DFT results

compound  space group  method  rigidity modulus [GPa]  Young's modulus (Y) [GPa]
LiPdBi  F$\bar{4}$3m  r²SCAN  15  42